Calculated properties

formula & system & functional & remark & lower limit of log10 of the uptake rate on Cu(111) over that on SiO2 (150 °C) & lower limit of log10 of the uptake rate on Cu(111) over that on SiO2 (250 °C) & lower limit of log10 of the uptake rate on Cu(111) over that on SiO2 (350 °C) & upper limit of log10 of the uptake rate on Cu(111) over that on SiO2 (150 °C) & upper limit of log10 of the uptake rate on Cu(111) over that on SiO2 (250 °C) & upper limit of log10 of the uptake rate on Cu(111) over that on SiO2 (350 °C) \\
\hline
pristine Cu(111) compared to a-SiO$_2$ with a surface OH density of 4.1 per nm² & initial uptake of methoxo(methyl)bis(methylcyclopentadienyl)hafnium after the inhibitor acetylacetone (enol) (100 Pa; a full layer wherever it stays), precursor pressure at the surface 10 Pa & transition-state theory on optB88-vdW//r2SCAN+rVV10 (no better than guessing on published processes) & r2SCAN+rVV10 missed its lab check on sticking probabilities; first steps on ideal surfaces, not a film's selectivity; one patch of a glass that a learned potential made; the limits are for a further step that takes 1 s or no time; the reference surface relaxed to a lower form; the slab has a lower form; this approach missed its lab check on selectivity; uptake on Cu(111) may be too low & -10.3 & -9.7 & -9.2 & -2.1 & -3.1 & -3.6 \\